## B diffusion into the stepped Rh(211) surface, 1.4 B/nm², most stable site at depth ≤ 2.15 Å → most stable site at 2.15–4.3 Å depth
RPBE + harmonic transition-state theory on rescaled rev-vdW-DF2 geometries and vibrations results
remark: not checked against measurements
log10 of the rate constant in s⁻¹ (200 °C): -9.6
log10 of the rate constant in s⁻¹ (300 °C): -5.6
log10 of the rate constant in s⁻¹ (400 °C): -2.8